Task: estimate the DFT (PBEsol) result for trigonal NaInHfF<sub>6</sub> [P312, no. 149].
Answer: harmonic mean of the directional hole effective masses 1.613 m0, G<sub>H</sub> 7.66 GPa, Young's modulus E in the Hill approximation 20.60 GPa, elastic stiffness c11 41.91 GPa and elastic stiffness c12 26.08 GPa

Task: estimate the r2SCAN meta-GGA result for K2GaBiO4 [P2/m].
Answer: harmonic mean of the directional hole effective masses 1.033 m0

Task: estimate the AK13 result for ScGaAl2N4 [P2/m].
Answer: harmonic mean of the directional hole effective masses 0.596 m0

Q: What does DFT (PBEsol) give for orthorhombic ordered Sn<sub>0.5</sub>Si<sub>0.5</sub>O<sub>2</sub> [Pnc2, no. 30] (remark: doubtful)?
A: The harmonic mean of the directional hole effective masses is 1.866 m0.